First-principles data

Pb2Ti4O9ClF [Cm] by r2SCAN -> average distance from F to its 4 nearest neighbors 2.474 Å, average distance from Cl to its 4 nearest neighbors 2.876 Å